Computed values

orthorhombic MgSO4 (Cmcm), neutral S vacancy (V_{S}), vs. pure elements, 36 atoms/cell | DFT-LDA (remark: doubtful: it includes the strain energy of another functional's geometry) | E_form: 9.51 eV
CdZnTe2 (R3m), neutral Cd vacancy, 28-atom cell, from the pure elements | PBEsol+D3(BJ) (remark: doubtful: it includes the strain energy of another functional's geometry) | E_form: 2.81 eV
hexagonal WNbS2Se2 (P-6m2), neutral W vacancy (V_{W}), vs. pure elements, 24 atoms/cell | revPBE (remark: doubtful: it includes the strain energy of another functional's geometry) | E_form: 5.58 eV
trigonal ordered Hf0.5Zr0.5Se1.5Te0.5 (P3m1), neutral Hf vacancy (V_{Hf}), vs. pure elements, 24 atoms/cell | revTPSS (remark: doubtful: it includes the strain energy of another functional's geometry) | E_form: 4.63 eV
gray As (R-3m), neutral B in an interstitial position (B_{i}), vs. pure elements, 32 atoms/cell | PBE+D3(BJ) | E_form: 2.57 eV
orthorhombic Pb3S2Se (Immm), neutral Pb antisite on the Se site (Pb_{Se}), vs. pure elements, 30 atoms/cell | r2SCAN+rVV10 (remark: doubtful: it includes the strain energy of another functional's geometry) | E_form: 3.04 eV
tetragonal Cu2YBaO5 (P4/mmm), neutral O vacancy (V_{O}) (site 2 of 2), vs. pure elements, 36 atoms/cell | GGA-PBE | E_form: 0.74 eV
B27-TiB, neutral O in an interstitial position (O_{i}), Ti-rich limit, 32-atom supercell | r2SCAN meta-GGA | E_form: -2.57 eV